Calculated properties

When a regular C-C bond with added 2 H near the interface of SiO2 on the polar faces of 4H-SiC (model 4) (interface 1 (SiO₂ on the silicon face, (0001), of 4H-SiC), 1.1 Å into the 4H-SiC) is calculated with TASK (remark: one site in one model; a metastable level in HSE06; the passivant doesn't stay bonded at the defect; the defect moves or rebonds away from this site; the same calculation in HSE06 missed its lab check), the transition level above valence band of 4H-SiC (+4/+3) is 0.00 eV.